DFT results

1. the reaction Ru(EtCp)* + O* → Ru(cyclo[C(CHCH3)CHCHCHCH])* + OH* on Ru(10-11): r²SCAN+rVV10//rev-vdW-DF2 (remark: the same calculation in rev-vdW-DF2 missed its lab check; the barrier may be too low, as DFT didn't follow the whole path) activation barrier from the separately adsorbed reactants 1.56 eV
2. the reaction Rh(CH2CHCH2)(CO)2* + O* → Rh(CH2CHCH2)(CO)* + CO2* on Rh(111): r²SCAN+rVV10//rev-vdW-DF2 (remark: the same calculation in rev-vdW-DF2 missed its lab check; the path may rise further; only an estimate, as no saddle converged; the slab's lower magnetic state isn't used) activation barrier from the separately adsorbed reactants 1.83 eV
3. the reaction Ir(MeCp)(chd)* + O* → Ir(chd)* + cyclo[C(CH3)(O)CHCHCHCH]* on Ir(111), chd: 1,3-cyclohexadiene: r²SCAN+rVV10//rev-vdW-DF2 (remark: the same calculation in rev-vdW-DF2 missed its lab check; the path may rise further; only an estimate, as no saddle converged) activation barrier from the separately adsorbed reactants 0.61 eV
4. reaction of adsorbed MoF6 with adsorbed Si to give adsorbed MoF5 and adsorbed SiF on Mo(110) pre-covered with 10.7 Si atoms per nm², 1.12 nm² surface supercell: r²SCAN+rVV10//rev-vdW-DF2 (remark: the same calculation in rev-vdW-DF2 missed its lab check on clean surfaces' barriers; the surface itself rearranges; an adsorbed state may be short-lived; only an estimate, as no saddle converged; further bonds break past the saddle) activation barrier from the separately adsorbed reactants 0.43 eV
5. surface reaction TiNI2* + H* ⟶ TiNI* + HI* on the N/Ti-terminated TiN(100) slab: r²SCAN+rVV10//rev-vdW-DF2 (remark: the same calculation in rev-vdW-DF2 missed its lab check; only an estimate, as no saddle converged; the top lies below the separated reactants or products) activation barrier from the separately adsorbed reactants 2.40 eV
6. reaction H2* + F* → HF* + H* on Si-terminated MnP-type RhSi(011) (axes b < a < c): rev-vdW-DF2 (remark: this method missed its lab check; a lower path, on which other bonds change too, may exist) activation barrier from the separately adsorbed reactants 1.52 eV
7. WCl6* + Si* → WCl5* + SiCl* step on the (110) surface of W: RPBE//rev-vdW-DF2 (remark: the path may rise further; only an estimate, as no saddle converged) activation barrier from the separately adsorbed reactants 0.40 eV
8. the reaction cyclo[C(O)CHCHCHCHCHCHCH]* + O* → cyclo[C(O)CCHCHCHCHCHCH]* + OH* on Cu(111): optB88-vdW//rev-vdW-DF2 (remark: the same calculation in rev-vdW-DF2 missed its lab check) activation barrier from the separately adsorbed reactants 1.13 eV
9. the reaction TiCpCl3* + H* → TiCpCl2* + HCl* on Al-terminated γ-TiAl(110): r²SCAN+rVV10//rev-vdW-DF2 (remark: the same calculation in rev-vdW-DF2 missed its lab check; the energy of spin polarization is rev-vdW-DF2's; probably too high; only an estimate, as no saddle converged; the slab's lower magnetic state isn't used; the top lies below the separated reactants or products) activation barrier from the separately adsorbed reactants 0.80 eV